Simulation summary

TiNb4CN4 (space group C2/m), neutral missing niobium atom (VNb) (next to 2 C and 4 N), relative to the pure elements, supercell of 30 atoms by PET-OMat-S (machine-learned potential) -> formation energy E_f 1.31 eV
zinc-blende magnesia by PBE -> static dielectric constant κ 6.0; vs experiment: MgO (phase not stated): static permittivity = 9.6 (80 K, at 10-1000 GHz)
2H-NbS2 (space group P63/mmc), sheet, 3 layers by LDA -> mean density of states in a window of roughly ±0.2 eV centred on E_F 0.834 states/eV per atom
KNi2In9 (space group P6/mmm), neutral In vacancy (next to 8 In and 2 Ni), 24-atom cell, from the pure elements by r2SCAN (remark: doubtful: it includes the strain energy of another functional's geometry) -> formation energy E_f 0.43 eV